DFT results

Task: estimate the PBEsol result for the (110) surface of MgY2Au in P4/mmm, tetragonal (film 12.9 angstroms in thickness).
Answer: γ_surf 1.10 J m-2

Task: estimate the SevenNet-0 (machine-learned potential) result for Mn8Os2SiGe in C2/m.
Answer: G_VRH 59.69 GPa, E_VRH 165.5 GPa, maximum phonon frequency at Γ (simulation cell) 306.9 cm⁻¹, νH 0.386, polycrystalline longitudinal elastic wave velocity vl 5.479 km/s and transverse elastic wave velocity in the polycrystal 2.358 km/s

Q: What does AM05 give for neutral Va_Si in a sheet of Hf2SiAsTe2 (54-atom supercell, elemental reference states) (remark: doubtful: it includes the strain energy of another functional's geometry)?
A: The defect formation enthalpy ΔHf is 1.18 eV.

Task: estimate the MACE-MPA-0 (machine-learned potential) result for Na3LiTi4Ir4Sn4 in P-43m.
Answer: G_VRH 48.18 GPa, E_VRH 129.0 GPa, maximum phonon frequency at Γ (simulation cell) 380.8 cm⁻¹, enthalpy of mixing ΔH_mix from the F-43m end members LiTiIrSn and NaTiIrSn 5.696 meV atom⁻¹, νH 0.338 and polycrystalline longitudinal elastic wave velocity vl 4.569 km/s